Ti2ICl3 (Pmn21) was studied in r2SCAN+U+rVV10, where its hole density of states mass equals 14 m_e, its effective density of valence states at 300 K equals 1.3e+21 per cm³ and its distance to the next valence band of its spin equals 0.00 eV. Ba7Ir6O19 (No. 12) was studied in HSE06, where its hole density of states mass equals 8.6 m_e and its effective density of valence states at 300 K equals 6.4e+20 per cm³. Within r2SCAN+rVV10, InVTe2O8 (No. 14) is found to have a hole density of states mass of 7.2 m_e, an effective density of valence states at 300 K of 4.9e+20 per cm³ and a distance to the next valence band of 0.00 eV. Within r2SCAN+rVV10, ScTaS4 (No. 12) is found to have a hole density of states mass of 2.3 m_e, an effective density of valence states at 300 K of 8.6e+19 per cm³ and a distance to the next valence band of 0.00 eV.